Calculated properties

compound & space group & theory & result \\
\hline
Sr2Si2AsP3 & C2 & r²SCAN & average distance from As to its 2 nearest neighbors 2.353 Å; average distance from P to its 2 nearest neighbors 2.248 Å \\
ordered Hf₀.₇₅Zr₀.₂₅O₂ & P4̄m2, no. 115 & HSE06+BSE & index of refraction at 589 nm (excitons included) 2.283 \\